Crystal	Space group	System	Method	Remark	Result
V5Ru2Pt3 intermetallic	P4/mmm	-	DFT-r2SCAN	-	magnetic moment per atom 0.01 μB per atom
sodium manganese phosphide (NaMn2P2)	I4/mmm	-	DFT-r2SCAN	-	ρ 3.74 g/cm3; formation energy ΔE_cp relative to the most competing phases 34 meV per atom; cohesive energy 3.48 eV per atom; DOS at E_F 0.16 per eV per atom
calcium magnesium iron oxide (Ca4MgFe8O17)	C2	-	r2SCAN+U	-	largest local moment 3.97 μB; μ_0M 0.33 T; energy advantage of parallel spin alignment over the best alternative arrangement -132 meV per magnetic atom
cobalt scandium selenide (Co2Sc2Se5)	C2/m	-	r2SCAN+rVV10	-	formation energy from the elements -1.09 eV per atom
nickel gallium oxide (Ni2Ga2O5)	C2/m	-	r2SCAN+U	-	largest local moment 1.66 μB; μ_0M 0.00 T; energy advantage of parallel spin alignment over the best alternative arrangement -73 meV per magnetic atom
chalcopyrite silver indium sulfide	I-42d	-	the RPA on two polymorphs	-	RPA correction to the energy relative to the starting structure 0.0 meV per atom; RPA relative energy (starting structure as zero) 0.0 meV per atom
manganese technetium oxide (MnTcO3)	R32	-	DFT-HSE06	-	magnetic moment per atom 0.00 μB per atom
cesium nickel arsenide (Cs2NiAs2)	Pmma	-	DFT-r2SCAN	-	theoretical E_gap 0.58 eV
aluminum vanadium nitride (AlVN2)	P6_3/mmc	(20-21) face	DFT-r2SCAN	may be polar	specific surface energy 2.66 J m⁻²
cadmium cobalt sulfide (CdCo3S4)	P-43m	-	DFT-HSE06	-	theoretical E_gap 2.72 eV
Cr2Si	Pnma	-	DFT-r2SCAN	-	largest local moment 2.81 μB; μ_0M 0.00 T; magnitude of the spin polarization at the Fermi level 0.00 %; energy advantage of parallel spin alignment over the best alternative arrangement -172.9 meV per magnetic atom
CsCeCdSe3	Cmcm	-	r2SCAN+rVV10	-	magnetic moment per atom 0.00 μB per atom
Mn3FeIr2 intermetallic	Amm2	-	DFT-r2SCAN	-	magnetic moment per atom 0.07 μB per atom
platinum tungsten chloride (PtWCl6)	C2/m	-	DFT-r2SCAN	-	magnetic moment per atom 0.00 μB per atom
Hf7ZrC8	Fm-3m	-	DFT-r2SCAN	-	formation energy from the elements -1.07 eV per atom
zinc manganese vanadium nitride (Zn3MnVN4)	P1	-	DFT-r2SCAN	-	formation energy from the elements -0.47 eV per atom
thallium tin sulfide (Tl2Sn2S3)	I2_13	(301) face	r2SCAN+rVV10	perhaps lowered by a distortion	specific surface energy 0.29 J m⁻²
Ti3RuGa2Ge3	I4mm	-	DFT-r2SCAN	-	V/N 15.4 A^3/atom
Au2SnMoS6	P1	-	r2SCAN+rVV10	-	magnetic moment per atom 0.00 μB per atom
tantalum cobalt nitride (Ta4CoN2)	Cmcm	-	DFT-r2SCAN	-	V/N 12.8 A^3/atom
copper ruthenium sulfide (Cu2RuS3)	Pmmn	-	r2SCAN+rVV10	the magnetic order is undecided	magnetic moment per atom 0.06 μB per atom
barium titanium nitride (BaTi18N18)	P4/mmm	-	DFT-r2SCAN	-	V/N 11.0 A^3/atom
indium tantalum fluoride (InTaF3)	Cmm2	-	DFT-r2SCAN	-	formation energy from the elements -2.46 eV per atom
Ba8MgCr2TiRu4O24	P4/mmm	-	DFT-r2SCAN	-	stabilization energy of the most stable spin configuration found, collinear or not, relative to the trial's own configuration 2.2 meV per magnetic atom; energy lowering due to spin noncollinearity with the structure frozen 2.1 meV per magnetic atom; spin-spin angle θ_ij of the nearest noncollinear pair 151 degrees; energy gain of noncollinear order over the lowest collinear state 2.2 meV per magnetic atom; energy lowering from the most stable planar or collinear to a non-coplanar spin structure 0.0 meV per magnetic atom; E_FM − E_min (minimum over collinear and non-collinear orders) 197 meV per magnetic atom
sodium titanium selenide (NaTi2Se3)	P6_3/mmc	-	DFT-r2SCAN	-	ρ 4.75 g/cm3; formation energy ΔE_cp relative to the most competing phases 17 meV per atom; cohesive energy 4.35 eV per atom; DOS at E_F 0.16 per eV per atom
copper silicide (Cu8Si25)	R-3m	without spin polarization	DFT-r2SCAN	-	formation energy from the elements 0.07 eV per atom
CuAl2PN4	Pc	-	DFT-HSE06	-	theoretical direct gap E_g^dir 3.86 eV
aluminum tungsten nitride (Al2W3N6)	P6_3/mcm	-	DFT-HSE06	-	theoretical E_gap 0.89 eV
lithium tungsten technetium oxide (Li2WTcO6)	R3	-	r2SCAN+U	-	ρ 6.44 g/cm3; formation energy ΔE_cp relative to the most competing phases 34 meV per atom
Ho2Fe2Ge2N	C2/m	-	DFT-r2SCAN	4f moments left out	magnetic moment per atom 0.00 μB per atom
AlHfVO6	P2/c	-	DFT-r2SCAN	-	V/N 10.0 A^3/atom
rhodium gallium antimonide (RhGaSb)	Cmce	-	the learned potential PET-MAD, at its own relaxed structure and not DFT's	-	V_0 (MLIP-relaxed structure) 18.57 A^3/atom; E_f (MLIP energies, MLIP-relaxed geometries) -0.355 eV per atom; ML-potential decomposition energy (negative if stable, all structures relaxed with the same potential) 202 meV per atom